r²SCAN+SOC gives GaAl<sub>3</sub>P<sub>3</sub>Sb (Amm2) an effective mass of electrons of 0.31 m_0. DFT-r2SCAN predicts that RbCsAg2Au2P2 (C2) (remark: doubtful) has a static ε<sub>r</sub> of 13.